## amorphous Hf54Si23Zr23 oxide
r2SCAN+rVV10 results
remark: a learned potential made the glass
density: 6.764 g/cm³
Young's modulus: 117 GPa
mean coordination of the cations: 5.70
mean bond length: 2.029 Å
formation energy: -3.51 eV/atom

## Ta2O5–HfO2–Nb2O5–MgO glass (40.7 mol% Ta2O5, 40 mol% HfO2, 7.4 mol% Nb2O5, 11.9 mol% MgO)
r2SCAN+rVV10 results
remark: a learned potential made the glass
density: 7.572 g/cm³
Young's modulus: 98.2 GPa
mean coordination of the cations: 5.89
mean bond length: 2.017 Å
formation energy: -3.18 eV/atom

## SiO2–MgO–TiO2 glass (61 mol% SiO2, 32 mol% MgO, 7 mol% TiO2)
r2SCAN+rVV10 results
remark: a learned potential made the glass
density: 2.635 g/cm³
Young's modulus: 83.5 GPa
mean coordination of the cations: 4.28
mean bond length: 1.787 Å
formation energy: -2.99 eV/atom

## SnO2–SiO2–ZrO2–Ga2O3 glass (54.2 mol% SnO2, 27.1 mol% SiO2, 14.6 mol% ZrO2, 4.2 mol% Ga2O3)
r2SCAN+rVV10 results
remark: a learned potential made the glass
density: 5.241 g/cm³
Young's modulus: 103 GPa
mean coordination of the cations: 5.35
mean bond length: 1.984 Å
formation energy: -2.31 eV/atom

## Si0.94Y0.06O0.83N0.76 glass
r2SCAN+rVV10 results
remark: a learned potential made the glass
density: 2.902 g/cm³
Young's modulus: 155 GPa
mean coordination of the cations: 4.10
mean bond length: 1.747 Å
formation energy: -2.00 eV/atom

## HfO2–Al2O3–Ta2O5 glass (91.3 mol% HfO2, 4.9 mol% Al2O3, 3.8 mol% Ta2O5)
r2SCAN+rVV10 results
remark: a learned potential made the glass
density: 8.959 g/cm³
Young's modulus: 151 GPa
mean coordination of the cations: 6.25
mean bond length: 2.078 Å
formation energy: -3.63 eV/atom

## amorphous Al34Zr24Ti22Si20 oxide
r2SCAN+rVV10 results
remark: a learned potential made the glass
density: 3.699 g/cm³
Young's modulus: 107 GPa
mean coordination of the cations: 4.99
mean bond length: 1.895 Å
formation energy: -3.26 eV/atom

## Al0.63Y0.28Si0.09O0.96N0.39 glass
r2SCAN+rVV10 results
remark: a learned potential made the glass
density: 3.753 g/cm³
Young's modulus: 145 GPa
mean coordination of the cations: 4.73
mean bond length: 2.002 Å
formation energy: -2.79 eV/atom

## Al2O3–ZrO2–HfO2 glass (38.9 mol% Al2O3, 34.7 mol% ZrO2, 26.4 mol% HfO2)
r2SCAN+rVV10 results
remark: a learned potential made the glass
density: 5.160 g/cm³
Young's modulus: 138 GPa
mean coordination of the cations: 5.34
mean bond length: 1.969 Å
formation energy: -3.43 eV/atom

## amorphous Hf92Zr8 oxide
r2SCAN+rVV10 results
remark: a learned potential made the glass
density: 9.168 g/cm³
Young's modulus: 145 GPa
mean coordination of the cations: 6.42
mean bond length: 2.104 Å
formation energy: -3.72 eV/atom

## amorphous Ta76Mo24
r2SCAN meta-GGA results
remark: a learned potential made the glass
density: 14.80 g/cm³
mean coordination: 12.8
mean bond length: 2.973 Å
formation energy: 0.160 eV/atom

## amorphous Si45Y34Ta21 oxide
a learned potential results
density: 4.498 g/cm³
number density: 71.09 atoms/nm³
mean coordination of the cations: 5.226

## Co81B19 glass (at.%)
r2SCAN meta-GGA results
remark: a learned potential made the glass
density: 8.410 g/cm³
mean coordination: 12.2
mean bond length: 2.405 Å
formation energy: 0.0444 eV/atom

## Al2O3–Nb2O5 glass (77 mol% Al2O3, 23 mol% Nb2O5)
r2SCAN+rVV10 results
remark: a learned potential made the glass
density: 3.707 g/cm³
Young's modulus: 132 GPa
mean coordination of the cations: 4.87
mean bond length: 1.856 Å
formation energy: -3.11 eV/atom

## Ge5Te65S30 glass (at.%)
r2SCAN+rVV10 results
remark: a learned potential made the glass
density: 4.846 g/cm³
Young's modulus: 17.6 GPa
mean coordination: 2.26
mean bond length: 2.607 Å
formation energy: 0.0723 eV/atom

## amorphous La61Si39 oxide
r2SCAN+rVV10 results
remark: a learned potential made the glass
density: 5.122 g/cm³
Young's modulus: 80.8 GPa
mean coordination of the cations: 5.97
mean bond length: 2.284 Å
formation energy: -3.52 eV/atom

## Y2O3–SiO2–Al2O3 glass (39.9 mol% Y2O3, 55.1 mol% SiO2, 5.1 mol% Al2O3)
r2SCAN+rVV10 results
remark: a learned potential made the glass
density: 4.105 g/cm³
Young's modulus: 103 GPa
mean coordination of the cations: 5.43
mean bond length: 2.095 Å
formation energy: -3.50 eV/atom

## Al2O3–Lu2O3 glass (68 mol% Al2O3, 32 mol% Lu2O3)
r2SCAN+rVV10 results
remark: a learned potential made the glass
density: 5.558 g/cm³
Young's modulus: 136 GPa
mean coordination of the cations: 5.03
mean bond length: 1.983 Å
formation energy: -3.41 eV/atom

## HfO2–Al2O3–La2O3 glass (60.1 mol% HfO2, 26.6 mol% Al2O3, 13.3 mol% La2O3)
r2SCAN+rVV10 results
remark: a learned potential made the glass
density: 6.806 g/cm³
Young's modulus: 138 GPa
mean coordination of the cations: 5.79
mean bond length: 2.115 Å
formation energy: -3.57 eV/atom

## amorphous Ti59Hf25Zr10Al6 oxide
r2SCAN+rVV10 results
remark: a learned potential made the glass
density: 5.653 g/cm³
Young's modulus: 134 GPa
mean coordination of the cations: 5.99
mean bond length: 2.005 Å
formation energy: -3.43 eV/atom

## amorphous Si44Y28Al20Ti8 oxynitride with 17% N
a learned potential results
density: 3.512 g/cm³
number density: 77.14 atoms/nm³
mean coordination of the cations: 4.858

## amorphous Si85Ba15 oxynitride with 52% N
r2SCAN+rVV10 results
remark: a learned potential made the glass
density: 3.183 g/cm³
Young's modulus: 110 GPa
mean coordination of the cations: 4.54
mean bond length: 2.010 Å
formation energy: -1.98 eV/atom

## P2O5–SiO2–ZnO–BaO glass (17.6 mol% P2O5, 31.8 mol% SiO2, 29.4 mol% ZnO, 21.2 mol% BaO)
r2SCAN+rVV10 results
remark: a learned potential made the glass
density: 3.657 g/cm³
Young's modulus: 50.7 GPa
mean coordination of the cations: 4.83
mean bond length: 2.052 Å
formation energy: -2.65 eV/atom

## ZnO-SnO2 glass (molar ratio 75:25)
r2SCAN+rVV10 results
remark: a learned potential made the glass
density: 5.887 g/cm³
Young's modulus: 101 GPa
mean coordination of the cations: 4.64
mean bond length: 2.016 Å
formation energy: -1.61 eV/atom

## SiO2–P2O5–Li2O glass (80.2 mol% SiO2, 10.2 mol% P2O5, 9.6 mol% Li2O)
r2SCAN+rVV10 results
remark: a learned potential made the glass
density: 2.232 g/cm³
Young's modulus: 53.6 GPa
mean coordination of the cations: 3.97
mean bond length: 1.657 Å
formation energy: -2.79 eV/atom

## Ta2O5–HfO2–SiO2–ZrO2 glass (49.3 mol% Ta2O5, 19.4 mol% HfO2, 17.9 mol% SiO2, 13.4 mol% ZrO2)
r2SCAN+rVV10 results
remark: a learned potential made the glass
density: 7.045 g/cm³
Young's modulus: 95.6 GPa
mean coordination of the cations: 5.62
mean bond length: 1.965 Å
formation energy: -3.14 eV/atom

## amorphous Hf41Zr35Ti24 oxide
r2SCAN+rVV10 results
remark: a learned potential made the glass
density: 6.873 g/cm³
Young's modulus: 137 GPa
mean coordination of the cations: 6.37
mean bond length: 2.085 Å
formation energy: -3.60 eV/atom

## Si0.83B0.17O0.23N1.12 glass
r2SCAN+rVV10 results
remark: a learned potential made the glass
density: 2.879 g/cm³
Young's modulus: 223 GPa
mean coordination of the cations: 3.83
mean bond length: 1.692 Å
formation energy: -1.32 eV/atom

## Ge26Sb12Se43S19 glass (at.%)
r2SCAN+rVV10 results
remark: a learned potential made the glass
density: 4.221 g/cm³
Young's modulus: 19.3 GPa
mean coordination: 2.67
mean bond length: 2.419 Å
formation energy: -0.215 eV/atom

## SnO2–ZnO–In2O3–GeO2 glass (33.7 mol% SnO2, 33.7 mol% ZnO, 16.3 mol% In2O3, 16.3 mol% GeO2)
r2SCAN+rVV10 results
remark: a learned potential made the glass
density: 6.130 g/cm³
Young's modulus: 96.3 GPa
mean coordination of the cations: 5.15
mean bond length: 2.041 Å
formation energy: -1.72 eV/atom

## SiO2–B2O3–CaO glass (67.1 mol% SiO2, 17.6 mol% B2O3, 15.3 mol% CaO)
r2SCAN+rVV10 results
remark: a learned potential made the glass
density: 2.264 g/cm³
Young's modulus: 50.9 GPa
mean coordination of the cations: 4.01
mean bond length: 1.719 Å
formation energy: -2.89 eV/atom

## SiO2–CaO–P2O5 glass (73.8 mol% SiO2, 19.3 mol% CaO, 7 mol% P2O5)
r2SCAN+rVV10 results
remark: a learned potential made the glass
density: 2.464 g/cm³
Young's modulus: 58.5 GPa
mean coordination of the cations: 4.37
mean bond length: 1.800 Å
formation energy: -2.95 eV/atom